First-principles data

We ran r²SCAN on the (10-10) surface of EuCdSn (P63mc) (16.9 Å film) (remark: doubtful: it includes the strain energy of another functional's geometry) and found that its surface energy σ is 1.05 J m-2.
When a neutral phosphorus monovacancy in Al3GaN3P (Amm2) (calculated in a cell of 64 atoms) is calculated with r²SCAN, the average outward breathing displacement of the defect's nearest neighbours is -0.260 angstrom and the maximum atomic displacement in the host lattice is 0.419 angstrom.
We ran r2SCAN+D3(BJ) on Ti2CaSrO6 (Pmc2_1) and found that its calculated largest energy gap near the Fermi level is 2.744 eV and its calculated occupied-unoccupied gap is 2.744 eV.
We ran r²SCAN on CaBi2RuO6 (R3) (remark: doubtful: the cell's symmetry or starting geometry may have kept it from a lower structure) and found that its lattice parameter a is 5.784 angstrom and its c-axis length is 14.52 angstrom.